Relaxed structures from a DFT study of a recoiling O atom in HfO2; monoclinic baddeleyite structure, axes a < b < c, β = 99°, bonded to 3 Hf, 192-atom cell at 0 K, 45° from pointing at a bonded neighbour, on a line that passes 0.3 Å from the O atom 2.5 Å ahead

They can include metastable forms, forms that only their symmetry keeps from distorting, and reference structures, such as a clean host or a free molecule. Many lattices were held, and may come from another functional. Learned potentials proposed many of the starting structures, and made any amorphous part.

A supercell after a recoil (64 Hf and 128 O atoms), relaxed in r2SCAN:
192
Lattice="8.4685 0 10.3744 6.806 -5.1587 -10.4056 10.183 10.3175 -0.0208" pbc="T T T"
Hf 10.598 -0.26 -9.379
Hf 15.641 4.911 -9.323
Hf 7.737 -2.819 -8.922
Hf 12.798 2.322 -8.933
O 9.469 -1.813 -8.686
O 14.497 3.418 -8.622
O 6.177 -3.933 -7.957
O 11.238 1.21 -7.972
O 11.725 -1.265 -7.754
O 16.818 3.868 -7.746
O 8.504 -3.52 -7.085
O 13.529 1.702 -7.034
Hf 15.254 2.756 -6.764
Hf 10.222 -2.435 -6.741
Hf 17.48 5.33 -6.358
Hf 12.385 0.187 -6.335
O 9.016 -0.929 -6.066
O 14.148 -0.813 -6.108
O 19.169 4.243 -6.12
O 14.069 4.267 -6.052
O 10.807 1.298 -5.359
O 15.92 1.299 -5.367
O 15.912 6.45 -5.389
O 10.816 -3.86 -5.34
O 6.214 -1.367 -5.161
O 16.397 3.791 -5.161
O 11.336 -1.353 -5.144
O 11.32 3.813 -5.13
O 18.217 5.973 -4.477
O 8.018 0.793 -4.422
O 13.118 0.839 -4.442
O 13.162 6.078 -4.415
Hf 9.758 -0.261 -4.169
Hf 4.646 -0.235 -4.186
Hf 14.838 -0.237 -4.197
Hf 9.759 4.934 -4.178
Hf 14.825 4.881 -4.218
Hf 19.961 4.918 -4.224
Hf 11.946 -2.875 -3.785
Hf 6.908 -2.825 -3.769
Hf 17.064 2.327 -3.752
Hf 6.874 2.333 -3.742
Hf 11.937 2.331 -3.731
Hf 11.93 7.527 -3.733
O 8.597 -1.776 -3.474
O 13.652 -1.739 -3.499
O 8.584 3.408 -3.481
O 13.654 3.406 -3.477
O 18.768 3.4 -3.504
O 3.393 -1.577 -3.253
O 10.379 -3.937 -2.757
O 5.285 1.212 -2.772
O 10.357 1.22 -2.76
O 15.474 1.216 -2.779
O 10.411 6.418 -2.752
O 15.49 6.358 -2.814
O 5.823 -1.309 -2.591
O 15.965 -1.292 -2.561
O 15.972 3.856 -2.575
O 21.078 3.889 -2.574
O 10.874 -1.291 -2.544
O 10.877 3.898 -2.54
O 12.718 -3.534 -1.911
O 17.798 1.673 -1.859
O 7.557 1.728 -1.825
O 12.66 1.69 -1.838
O 17.747 6.855 -1.842
O 12.681 6.957 -1.763
Hf 14.53 7.745 -1.71
Hf 14.347 -2.344 -1.615
Hf 14.392 2.738 -1.594
Hf 19.541 2.745 -1.633
Hf 9.309 2.77 -1.565
Hf 9.29 -2.376 -1.537
Hf 6.405 0.2 -1.172
Hf 16.607 0.175 -1.16
Hf 16.677 5.255 -1.163
Hf 21.697 5.347 -1.15
Hf 11.452 0.181 -1.116
Hf 11.528 5.348 -1.125
O 13.179 -0.908 -0.87
O 18.299 -0.94 -0.887
O 8.103 -0.842 -0.906
O 8.161 4.281 -0.868
O 13.254 4.297 -0.91
O 18.395 4.258 -0.918
O 23.387 4.235 -0.755
O 15.006 -3.828 -0.181
O 4.774 1.286 -0.168
O 15.035 1.268 -0.193
O 20.139 1.274 -0.213
O 15.093 6.398 -0.22
O 20.13 6.444 -0.184
O 5.001 -1.338 -0.102
O 9.903 1.31 -0.148
O 9.979 6.46 -0.125
O 15.526 -1.371 0.031
O 15.537 3.74 0.019
O 5.359 3.793 0.047
O 10.469 3.814 0.045
O 20.654 3.782 0.039
O 10.405 -1.343 0.061
O 10.48 8.996 0.072
O 2.106 0.735 0.643
O 12.257 0.834 0.733
O 17.33 0.775 0.749
O 17.286 5.795 0.748
O 22.456 6.044 0.721
O 7.027 0.782 0.754
O 7.181 5.997 0.762
O 12.275 5.976 0.762
Hf 13.965 -0.254 1.007
Hf 8.902 4.921 1.034
Hf 13.981 4.877 1.006
Hf 19.084 4.891 1.022
Hf 8.737 -0.258 1.151
Hf 3.85 -0.154 1.167
O 7.8 -2.068 1.395
Hf 11.089 2.322 1.446
Hf 16.191 2.307 1.446
Hf 16.179 7.399 1.369
Hf 11.045 -2.802 1.468
Hf 6.007 2.385 1.48
Hf 11.117 7.497 1.477
O 12.797 -1.73 1.746
O 17.935 3.338 1.691
O 7.754 3.379 1.691
O 12.827 3.388 1.712
O 12.836 8.592 1.657
O 14.627 1.19 2.416
O 9.573 1.276 2.432
O 14.587 6.343 2.383
O 9.523 6.391 2.445
O 19.704 6.356 2.422
O 4.484 1.202 2.476
O 15.149 -1.312 2.623
O 15.136 3.849 2.631
O 10.039 3.9 2.645
O 20.207 3.875 2.644
O 15.185 8.978 2.587
O 10.064 -1.317 2.651
O 7.726 -0.363 3.076
O 16.909 6.78 3.205
O 11.863 1.647 3.33
O 22.035 6.812 3.311
O 11.848 6.855 3.341
O 16.925 1.682 3.354
O 6.654 1.889 3.41
Hf 18.509 8.015 3.543
Hf 13.537 -2.405 3.603
Hf 13.547 2.743 3.605
Hf 8.462 2.765 3.628
Hf 18.644 2.76 3.606
Hf 13.578 7.92 3.603
Hf 5.927 0.033 3.987
Hf 10.623 0.182 4.042
Hf 15.774 0.161 4.042
Hf 15.759 5.328 4.019
Hf 20.813 5.381 4.04
Hf 10.675 5.343 4.054
O 12.391 4.258 4.314
O 17.497 4.281 4.3
O 12.321 -0.97 4.387
O 17.146 8.76 4.899
O 9.09 1.306 5.044
O 14.197 1.282 5.008
O 14.214 6.445 4.973
O 19.296 6.494 5.024
O 9.609 3.801 5.248
O 14.7 3.79 5.235
O 14.627 8.958 5.21
O 9.564 -1.311 5.272
O 6.404 0.841 5.857
O 11.428 0.873 5.894
O 11.417 5.974 5.946
O 16.532 6.019 5.909
Hf 13.143 4.919 6.201
Hf 8.013 -0.322 6.281
Hf 10.234 2.322 6.633
Hf 15.43 7.567 6.594
O 11.939 3.41 6.925
O 16.951 8.758 7.243
O 8.625 1.243 7.643
O 13.825 6.406 7.567
O 14.245 3.876 7.831
O 19.359 9.057 7.879
O 11.002 1.544 8.504
O 16.103 6.819 8.531
Hf 12.677 2.755 8.796
Hf 17.764 7.933 8.897
Hf 9.601 0.285 9.232
Hf 14.915 5.348 9.221
